Computed values

| Compound | System | Method | Remark | VDE of the anionic complex of weakly interacting fragments [eV] |
|---|---|---|---|---|
| gaseous CoCp(CO)(OH2) | name: aqua(carbonyl)(cyclopentadienyl)cobalt | PBE0-D3(BJ)//ωB97X-D3(BJ) | not checked against measurements | 1.76 |